First-principles data

Within HSE06, Au2CaSiS4 in I222 is found to have a computed energy gap of 2.01 eV.
Within PBEsol, LaBaNO(11-20) surface in R3m (film thickness 5.7 Å) is found to have an electron affinity χ of 1.46 eV.
Within r²SCAN, a neutral B interstitial in Ti6NO in P-31c (64-atom cell) is found to have a DOS within ~0.4 eV of EF of 0.617 states/eV per atom.
The neutral silver vacancy (V_{Ag}) (site 1 of 2) in AlMnAg2S4 in I-4 (32-atom host supercell) was studied in HSE06, where its spin polarisation of the electronic states near the Fermi level equals 97.29 %, its cell spin magnetic moment equals 15 Bohr magnetons and its maximum site-projected spin moment equals 4.248 Bohr magnetons.
Within r²SCAN, an arsenic-on-oxygen substitution (As_{O}) in B1 CdO (12.5% As doping) is found to have a length of lattice vector a of 4.842 Å, a doped-site bond distance d_avg, averaged over the 6 nearest neighbours of 2.543 Å and a ΔV_atom/V_atom of 8.941 %.
Within LDA, the (100) surface of Zr4N3 in I4/mmm (9.1 Å film) is found to have a work function Φ of 2.58 eV.
Within PBEsol, AuCsC2 in C2/m (remark: doubtful: it relaxed to a cell whose proportions differ from the given one's by over 8%) is found to have a computed energy gap of 1.74 eV.
LaCaBa(100) surface in P4/nmm (film thickness 3.9 Å) was studied in r2SCAN+SOC (remark: doubtful: a label or description may not fit the structure that was computed), where its DOS within ~0.2 eV of EF equals 1.719 states/eV per atom.